{"formula": "H interstitial near SiO2 on both polar faces of Al0.25Ga0.75N", "case": "4.8 Å into the Al0.25Ga0.75N from interface 2, the N face, (000-1), of Al0.25Ga0.75N against SiO2, bonded to 1 N at charge +1, bonded to 2 Al + 1 Ga at charge -1", "xc": "HSE06", "remark": "one site in one model; a metastable level; this method missed its lab check", "vertical charge transition level above the Al0.25Ga0.75N VBM (charge 0 → -1) [eV]": 3.21, "ionic relaxation energy in charge state -1 after a vertical transition from charge state 0 [eV]": 1.32, "vertical charge transition level above the Al0.25Ga0.75N VBM (charge -1 → 0) [eV]": 0.83, "ionic relaxation energy in charge state 0 after a vertical transition from charge state -1 [eV]": 1.06, "mass-weighted atomic displacement on charge capture or emission, ΔQ (0/-1) [amu^½ Å]": 2.2}
{"formula": "near-interface O vacancy in Al2O3/Al0.25Ga0.75N(0001)", "case": "a-Al2O3/Al0.25Ga0.75N(0001) Ga-face, interface 1, 4.8 Å into the a-Al2O3, site bonded to 3 Al", "xc": "HSE06", "remark": "one site in one model; a nearby site is lower; a lower state of another sort isn't counted; not converged with the cell's size; a lower structure may be missing; this method missed its lab check; includes rebonding", "vertical charge transition level above the Al0.25Ga0.75N VBM (charge +1 → +2) [eV]": 0.45, "ionic relaxation energy in charge state +2 after a vertical transition from charge state +1 [eV]": 1.93, "mass-weighted atomic displacement on charge capture or emission, ΔQ (+2/+1) [amu^½ Å]": 19.5}
{"formula": "unsaturated bond on a Si atom bonded to three N atoms, close to the interface of Si3N4 on the polar faces of Al0.25Ga0.75N", "case": "5.1 Å into amorphous Si3N4 from interface 2 (N face, (000-1), of Al0.25Ga0.75N)", "xc": "HSE06", "remark": "one site in one model; the glass itself may hold the carrier; this method missed its lab check", "vertical charge transition level above the Al0.25Ga0.75N VBM (charge 0 → -1) [eV]": 4.24, "ionic relaxation energy in charge state -1 after a vertical transition from charge state 0 [eV]": 1.07, "vertical charge transition level above the Al0.25Ga0.75N VBM (charge -1 → 0) [eV]": 2.08, "ionic relaxation energy in charge state 0 after a vertical transition from charge state -1 [eV]": 1.09, "mass-weighted atomic displacement on charge capture or emission, ΔQ (0/-1) [amu^½ Å]": 1.8}